Simulation summary

We ran DFT (PBE) on Hf3W3Ga2 in R32 and found that its a-axis length is 7.425 angstrom, its unit-cell edge length c is 8.974 angstrom, its crystal density is 14.26 g/cm³, its ⟨dNN⟩ is 2.676 angstrom, its d_min(Ga–first shell) is 2.852 angstrom and its longest center-to-vertex distance in the Ga coordination polyhedron is 3.021 angstrom.

When ordered In₀.₇₅Ga₀.₂₅P₀.₂₅Sb₀.₇₅ in Amm2 is calculated with r2SCAN meta-GGA, the formation energy from the elements is -0.25 eV per atom.

When cubic CsSnI₃ (-1.6% biaxial strain in the (111) plane) is calculated with DFT (PBEsol), the mean biaxial stress (tension positive) is -0.317 GPa.

We ran PBE+D3(BJ) on HfSSe in P3m1 (+1% biaxial strain in the (0001) plane) (remark: without LO-TO splitting) and found that its maximum zone-center phonon frequency (no LO-TO splitting) is 299 cm⁻¹.

When Au₄Ag₅Sb₃ in P3m1 is calculated with DFT (PBEsol), the average DOS within approximately ±0.4 eV of the Fermi level is 0.279 states/eV per atom.

We ran DFT (PBE) on MnSnN₂ in C2/m (+1.6% biaxial strain in the (010) plane) and found that its magnetization M is 0.00 Bohr magnetons per atom.

When a free-standing 2D crystal of SnSb₂S₂Te₂ (-1% biaxial strain in its plane) is calculated with HSE06@PBE (remark: doubtful), the E_vac − E_CBM is 3.97 eV.

We ran PBE+SOC on ordered BaHf₀.₅Ti₀.₅Se₃ in P3̄m1 and found that its average DOS within approximately ±0.2 eV of the Fermi level is 0.270 states/eV per atom.

When BaO₂ in Pnma is calculated with r2SCAN meta-GGA, the theoretical bandgap is 4.02 eV.

We ran DFT (PBEsol) on HfSnO₄ in P4̄m2 (at 5 GPa) and found that its volume is 10.9 A^3/atom.

When Ti₃Nb₂C₂N₃ in Imm2 is calculated with DFT-LDA, the theoretical bandgap is 0.00 eV.

We ran EAM (force field) on Fe₂PtPd₃Ni₂ in Pmm2 and found that its bulk modulus K is 166 GPa.

When CaMnSO₂ in P4/mmm (at 6 GPa) is calculated with revTPSS, the magnetization M is 0.00 Bohr magnetons per atom.

When ordered Ga₀.₅Al₀.₅N in Pmc2₁ is calculated with DFT (PBE), the theoretical direct gap Eg,dir is 2.849 eV.

When BN in F-43m (+3% uniaxial strain along [111], other dimensions held) is calculated with CHGNet 0.3.0 (machine-learned potential), the total energy per atom referenced to zero strain is 10.84 meV atom⁻¹ and the uniaxial stress (tension positive) is 19.69 GPa.

When GaS in P6₃mc (on the lattice of GaSe) is calculated with PBE+D3(BJ), the directionally averaged hole effective mass (harmonic mean) is 0.529 m₀.

We ran r2SCAN meta-GGA on BaAl₂HfO₆ in P4/mmm and found that its formation energy from the elements is -3.19 eV per atom.

When RhPtPb₄ in Cmme (+2% uniaxial strain along [100], other dimensions held) is calculated with DFT (PBE), the theoretical bandgap is 0.00 eV.

We ran HSE03 on beta-Li2SO4 in P21/c and found that its theoretical direct gap Eg,dir is 7.892 eV.

We ran DFT (PBE) on IrNi7Si8 in Cm (+3% biaxial strain in the (001) plane) and found that its average DOS within approximately ±0.4 eV of the Fermi level is 0.275 states/eV per atom.

We ran PBEsol+U on a free-standing 2D crystal of CuCl₂ (+3% uniaxial strain in its plane, at right angles to a shortest lattice vector, other dimensions held) (remark: doubtful: it relaxed to a cell whose proportions differ from the given one's by over 8%) and found that its magnetization M is 0.33 Bohr magnetons per atom.

When epsilon-FeSi (+2% biaxial strain in the (111) plane) is calculated with PET-MAD-S 1.6 (machine-learned potential), the volume is 11.0 A^3/atom.

When orthorhombic MnP in Pnma (+3% uniaxial strain along [010], other dimensions held) is calculated with DFT (PBE), the magnetization M is 0.73 Bohr magnetons per atom. Experimentally, unstrained MnP (Pnma) has a saturation moment per atom of 0.65 μB (saturation moment per Mn atom).

When ordered Ti₀.₅Zr₀.₅O₂ in Cmmm is calculated with SevenNet-0 (machine-learned potential), the min. optical phonon freq. at Γ (imag. as negative) is -158.7 cm⁻¹.

We ran DFT (PBEsol) on InGa₂Sb₃ in Imm2 (+1% biaxial strain in the (001) plane) and found that its a-axis length is 4.461 angstrom, its b-axis lattice constant is 13.38 angstrom, its unit-cell edge length c is 6.186 angstrom, its crystal density is 5.571 g/cm³, its ⟨dNN⟩ is 2.682 angstrom and its d_min(Sb–first shell) is 2.658 angstrom.

When RuCoNiSi₆ in P3m1 (at 4.5 GPa) is calculated with DFT (PBEsol), the volume is 13.1 A^3/atom.

We ran PET-OMAD-S+D3(BJ) (machine-learned potential) on MgGeNP in P3m1 (-1% uniaxial strain along [11-20]) and found that its total energy per atom referenced to zero strain is 0.830 meV atom⁻¹ and its uniaxial stress (tension positive) is -1.570 GPa.

When ordered Bi₂S₁.₅Te₁.₅ in R3m (+1% biaxial strain in the (0001) plane) is calculated with PBE+D3(BJ), the a-axis length is 4.228 angstrom, the unit-cell edge length c is 57.02 angstrom, the crystal density is 7.417 g/cm³, the ⟨dNN⟩ is 2.961 angstrom, the d_min(S–first shell) is 2.783 angstrom and the longest center-to-vertex distance in the S coordination polyhedron is 3.014 angstrom.

When ordered PtS₀.₅Se₁.₅ in P2/m (-4.5% uniaxial strain along [010]) is calculated with PBE+D3(BJ), the longest center-to-vertex distance in the S coordination polyhedron is 2.419 angstrom and the average strain perpendicular to the loading direction is 2.062 %.

We ran DFT (PBEsol) on ordered Mg₀.₅Cd₀.₅Te in R3m (+1.5% biaxial strain in the (0001) plane) and found that its conduction-band effective mass is 0.10 m₀.

We ran r2SCAN meta-GGA on LiTaF3 in P63/mmc (-1.6% uniaxial strain along [1-100]) and found that its theoretical bandgap is 0.00 eV.

We ran r2SCAN meta-GGA on Ca₃H₂I₄ in I4/mmm (at 3 GPa) and found that its a-axis length is 8.609 angstrom, its unit-cell edge length c is 8.191 angstrom, its crystal density is 3.445 g/cm³, its ⟨dNN⟩ is 2.595 angstrom, its d_min(I–first shell) is 3.032 angstrom and its longest center-to-vertex distance in the I coordination polyhedron is 3.044 angstrom.